tetragonal O4 Sr1 Te1 in I4$_1$/a, neutral $\mathrm{V_{O}}$ center, 24-atom cell, from the pure elements
functional: HSE06
remark: doubtful: it includes the strain energy of another functional's geometry
defect formation energy: 1.15 eV

cubic Cu4 Rh1 Ta1 in F-43m
functional: MACE-MPA-0 (machine-learned potential)
B$_0$: 200 GPa

orthorhombic Co1 Mn2 Ta2 V1 in Cmcm
functional: PBEsol
average volume per atom: 13.0 Å^3/atom

tetragonal Al2 C1 Sc4 Si1 Zr2 in I4/mmm
functional: PET-OMAD-S (machine-learned potential)
transverse acoustic velocity v$_T$ in polycrystalline form: 3.754 km s⁻¹
Debye temperature Θ$_D$ from the average sound velocity: 453.8 K

triclinic Al3 Ga2 In1 P6 in P1
functional: r2SCAN
lattice parameter a: 5.546 Å
unit cell dimension b: 6.770 Å
cell parameter along the c axis: 7.826 Å

cubic Al1 Ir1 Ru1 Zr1 in F-43m, (110) face, 6.6 Å film
functional: SG4
workfunction: 4.30 eV

tetragonal Nb5 Se2 in I4/mmm
functional: rVV10
remark: without LO-TO splitting
ω$_{max}$(Γ): 225 1/cm

tetragonal ordered W$_{1.5}$Mo$_{1.5}$Ni in P4mm, neutral $\mathrm{V_{W}}$ center (next to 4 Mo, 4 Ni and 4 W), 32-atom cell, from the pure elements
functional: r2SCAN+rVV10
defect formation energy: 2.46 eV

monoclinic Mg3 S5 Se1 Zn3 in Cm
functional: r2SCAN
calculated minimum direct band gap: 3.147 eV

monoclinic ordered Sn$_{0.5}$Ge$_{0.5}$SSe in P2$_1$/m, $\mathrm{In_{Sn}}$ center, 1 in 4
functional: MACE-MPA-0 (machine-learned potential)
remark: doubtful: it includes the strain energy of another functional's geometry
ΔE$_{sub}$: 0.15 eV

MnFeSi2 in P4/mmm, neutral Mn-on-Si antisite, 32-atom cell
functional: PBEsol
mean density of states in a window of roughly ±0.4 eV centred on E$_F$: 0.735 states/eV per atom
degree of spin polarisation around E$_F$: 8.06 %
M$_{tot}$ per cell: 1.469 μ_B
highest spin magnetic moment among all atomic sites: 2.211 μ_B

monoclinic Au3 Pd1 Sn6 in P2$_1$/c, (001) face, 19.2 Å film
functional: HSE06
remark: doubtful
mean density of states in a window of roughly ±0.2 eV centred on E$_F$: 0.316 states/eV per atom

tetragonal Mg1 Pd5 Zn2 in I4/mmm, (100) face, 8.2 Å film
functional: vdW-DF-C09
workfunction: 4.36 eV

La2Co5B4 in Fmmm, Pt substituting for Co (site 1 of 3), 1 in 15
functional: r2SCAN
ΔE$_{sub}$: -0.94 eV

tetragonal Hf2 Mo1 Si2 in P4/mbm, (100) face, 9.9 Å film
functional: r2SCAN
mean density of states in a window of roughly ±0.2 eV centred on E$_F$: 0.730 states/eV per atom

rhombohedral Au3 In3 Sb1 in R-3, (10-11) face, 13.2 Å film
functional: r2SCAN
workfunction: 4.29 eV

tetragonal In3 Zr1 in I4/mmm, (100) face, 10.6 Å film
functional: r2SCAN
surface energy σ: 1.22 J m-2

orthorhombic Pt3 Ta1 Ti4 in Cmmm
functional: vdW-DF3-opt2
mean density of states in a window of roughly ±0.4 eV centred on E$_F$: 1.231 states/eV per atom

monoclinic Fr1 Ga1 S2 in C2/c, (001) face, 8.2 Å film
functional: r2SCAN
E$_{vac}$ − E$_{CBM}$: 2.43 eV

orthorhombic ordered Mo$_{0.5}$W$_{0.5}$Pt$_2$ in Pmmn
functional: LDA
mean density of states in a window of roughly ±0.4 eV centred on E$_F$: 0.562 states/eV per atom

HfSeTe, neutral Hf vacancy (next to 4 Se and 2 Te) in a sheet, 27-atom cell, from the pure elements
functional: PET-OMat-S+D3(BJ) (machine-learned potential)
defect formation energy: 4.96 eV

tetragonal Hg2 Pd1 Zr1 in P4/mmm
functional: PBEsol
remark: doubtful: two programs disagree under PBEsol
E$_{mix}$ (ref. ZrHg and PdHg, both P4/mmm): 43.90 meV/atom

tetragonal Ni1 Pd9 Sn2 in P4/mmm, $\mathrm{Cd_{Pd}}$ center (site 2 of 4), 11.1% Cd
functional: PBEsol
mean density of states in a window of roughly ±0.4 eV centred on E$_F$: 0.878 states/eV per atom
degree of spin polarisation around E$_F$: -25.56 %
M$_{tot}$ per cell: 0.867 μ_B
highest spin magnetic moment among all atomic sites: 0.596 μ_B

Ba1 Cu1 Ge1 Sr1, (11-20)-cut slab, about 9 Å thick (on the ordered crystal's own axes), with La for the outermost Ba
functional: r2SCAN
mean density of states in a window of roughly ±0.2 eV centred on E$_F$: 0.395 states/eV per atom
degree of spin polarisation around E$_F$: 59.15 %
highest spin magnetic moment among all atomic sites: 0.130 μ_B

triclinic Ba7 S14 Tl12 Zn2 in P1, far pair
functional: HISS
calculated widest gap in the density of states around E$_F$: 1.611 eV
calculated ε(lowest unoccupied) − ε(highest occupied): 1.611 eV

CsLiSeO4 in F-43m
functional: r2SCAN+D3(BJ)-ATM
average volume per atom: 19.0 Å^3/atom

tetragonal Ag1 C1 Ru1 Y2 in P4/mmm, $\mathrm{Ta_{Y}}$ center, 1 in 12
functional: r2SCAN
mean density of states in a window of roughly ±0.4 eV centred on E$_F$: 0.413 states/eV per atom

orthorhombic Al1 Ga5 Mn6 in Cmmm, (010) face, 5.7 Å film
functional: r2SCAN
magnetic moment per atom: 1.79 μB per atom

tetragonal Nb3 Si2 in P4/mbm, $\mathrm{Zn_{Nb}}$ center (6-fold site), 1 in 18
functional: HISS
mean density of states in a window of roughly ±0.4 eV centred on E$_F$: 0.351 states/eV per atom

orthorhombic Ba1 Ga2 Ni2 in Cmcm, neutral $\mathrm{V_{Ba}}$ center, 30-atom cell
functional: r2SCAN
average displacement of first-nearest-neighbor atoms away from the defect site: -0.012 Å
greatest distance moved by any host atom: 0.493 Å

hexagonal Ni7 Sn1 in P-6m2, $\mathrm{Au_{Ni}}$ center (site 1 of 3), 1 in 21
functional: PBEsol
ΔE$_{sub}$: -0.11 eV

orthorhombic Al4 Ca2 Cu1 Ga3 in C222, $\mathrm{In_{Ga}}$ center (5-fold site), 1 in 9
functional: r2SCAN
lattice parameter a: 5.942 Å
unit cell dimension b: 5.948 Å
cell parameter along the c axis: 11.08 Å
mean dopant-site bond length (CN = 5): 2.739 Å
atomic volume change ΔΩ/Ω$_0$: 1.889 %